Simulation summary

PET-OMat-S (machine-learned potential) gives MgSc4C2S (space group P-6m2) a volume of 17.6 Å³ per atom. AM05 predicts that a neutral As antisite on the Al site (site 3 of 5) in GaAl5As3Sb3 (space group Pm) (48-atom cell, μi = μi(pure element)) (remark: doubtful: it includes the strain energy of another functional's geometry) has a defect formation energy of 1.70 eV.